Formula; Symmetry; Theory; Remark; Alloy formation enthalpy from the R3m parent compounds GaAlNP and GaAlNAs [meV/atom]
Ga2Al2N2AsP; Pm; AM05; doubtful: it includes the strain energy of another functional's geometry; 4.234